Calculated properties

Task: estimate the HSE06 on r2SCAN geometries result for an O atom (bonded to 2 Ga and 1 Zn; 2.84 Å from the defect) at an O vacancy holding two H (charge +2; as one H on metal and a hydroxyl; the missing O was bonded to 2 In, 1 Ga and 1 Zn; nearest metals Ga at 1.9 Å, In at 2.2 Å, In at 2.6 Å, Zn at 2.6 Å and Zn at 3.5 Å) in InGaZnO4 (amorphous, low density, 4.75 g/cm³) (remark: such values missed their lab check; a learned potential made the glass).
Answer: ¹⁷O quadrupole coupling C_Q (eQV_zz/h) 5.16 MHz